| Crystal | System | Functional | Remark | Result |
|---|---|---|---|---|
| reaction Mo(acac)3* → Mo(CH3C(O)CC(CH3)O)(acac)2* + H* on Mo(110) predosed with 14.3 Zn per nm² | 1.75 nm² cell, acac: acetylacetonate | RPBE//rev-vdW-DF2 | the clean surface was searched harder than the layer; it binds differently on the clean surface | ΔΔE_TS (covered − clean, each vs. gas phase) 5.23 eV |
| otherwise bare amorphous InGaZnO4 slab carrying 6.0 adsorbed HCl per nm² | removal of one surface atom as H2O(g), 1.16 nm² cell | RPBE//r2SCAN+rVV10 | not checked against measurements; a rebuilt layer, which a real surface needn't reach; an upper bound; one patch of a glass that a learned potential made | removal energy at the easiest site found, with any ligands taken from the surface 0.42 eV |